compound & symmetry & case & method & remark & result \\
\hline
initially bare Ge(100), with buckled dimers (p(2×2)), after adsorbing 1.6 I per nm² & - & 1.28 nm² cell & HSE06//r²SCAN+rVV10 & r2SCAN+rVV10 missed its lab check on level shifts & valence-band maximum (VBM) of the upper half-slab on the absolute vacuum scale -5.51 eV; E_CBM − E_vac for the slab's top half -4.67 eV \\
molybdenum disilicide & I4/mmm, #139 & S_i, most stable site, S next to 3 Si and 3 Mo, host Si displaced off the lattice sites, S taken from S2 gas & RPBE on rescaled r²SCAN geometries & not checked against measurements & heat of solution without zero-point correction 5.79 eV; dissolution energy with r2SCAN zero-point correction 5.84 eV \\
diamond cubic silicon & Fd-3m, #227 & H_i–S_Si pair, in its lowest form at each charge & DD-r²SCAN & - & transition level ε(+1/0) measured from the VBM 1.01 eV; pressure coefficient of ε(+1/0) − EV -5 meV/GPa; pressure dependence of the (+1/0) level depth below EC, d(EC − ET)/dP -12 meV/GPa \\
bimolecular gas-phase exchange Ta(CH3)2Cl3 + Al(CH3)3 → Ta(CH3)3Cl2 + Al(CH3)2Cl & - & - & PBE0-D3(BJ)//ωB97X-D3(BJ) & not checked against measurements & enthalpy change of the reaction at 298 K -17.9 kJ/mol \\
MgZn3Se4 & P-43m & interstitial B, an ordered alloy, with the pure elements as reservoirs & r²SCAN with HSE06 band edges & a lower state may be missing; not checked against measurements & E_form (EF at midgap) 3.67 eV; thermodynamically stable charge state at EF = E_VBM + Eg/2 1 e \\
otherwise H-covered InN(0001) & - & reaction OH* + H* → O* + H2(g) (elimination from an adsorbed fragment; the group's H leaves with the other site's H) at two neighbouring top atoms (In-OH and In-H), H on three top atoms in four, 1.30 nm² cell & r²SCAN+rVV10 & not checked against measurements; the surface rearranged as it relaxed & reaction barrier 1.32 eV; reverse activation energy from the adsorbed products 0.39 eV \\
(10-10) surface of β-Si3N4 covered by 4.5 NH2 and 4.5 NH per nm² & - & reaction NH2* + H2S → SH* + NH3 (surface group's replacement), 1.32 nm² cell & transition-state theory on ωB97M-V//r²SCAN+rVV10 with a CCSD(T) cluster correction & not checked against measurements; this method's largest rise lies between other states & log10(k/s⁻¹) from an intermediate at 100 °C -1.4; log10(k/s⁻¹) from an intermediate at 200 °C 1.5 \\
monoclinic HfO2 & P21/c & Si on Hf's site next to interstitial Cu, charge 0, C1 symmetry & HSE06 at r²SCAN's lattice & - & interatomic distance d_Si–O from the defect Si, averaged over 3 adjacent O atoms 1.647 Å \\